Simulation summary

With PBEsol, we obtain for the band of the symmetric Sn-N stretch of N bonded to two C and Sn (mixed with the skeletal bend at N bonded to two C and Sn; one mode per cell) at the reacting site after the step O-SiMe3* + Sn(NMe2)4 → O-Sn(NMe2)3* + SiMe3(NMe2) (earlier: SiMe3(NMe2) binds at O-H and loses NMe2 as HNMe2) on α-cristobalite SiO2(101) with 4.9 single silanols per nm² (1.6 nm² cell) (remark: the product may have lower forms) a mean length of the stretching bonds of 2.060 Å.